Computed values

TbNi2Si3 [I4/mmm] by r²SCAN (remark: 4f levels left out) → calculated E_gap 0.00 eV
Ag2ZnBe3Al2Te8 [P1] by derived from a search for surface states (r²SCAN+rVV10) (remark: may differ on a face or cut of like energy) → surface-to-bulk band gap ratio (semilocal DFT) 100 %
BaMgSbCl [R-3m] by HSE → calculated Eg (direct) 2.22 eV
La3Ir2Cu [Pnma] by r²SCAN → G 19 GPa, elastic modulus 52 GPa
Ca2CdIn(OH)S4 [P-3m1] by HSEsol → calculated Eg (direct) 2.89 eV, calculated Eg^SOC 2.84 eV, ρ_calc 3.94 g/cm³, formation energy with respect to competing phases 79 meV/atom
CsRbSi4O9 [P63] by r²SCAN → G 73 GPa, elastic modulus 176 GPa
CuAl5O8 [F-43m] by the study of doping limits (r²SCAN, against HSE06's band edges) → EF − EV at the p-type doping limit -0.15 eV, n-type doping limit (E_CBM − EF) 4.14 eV
Bi25GaO40 [P23], no spin by r²SCAN → calculated E_gap 1.41 eV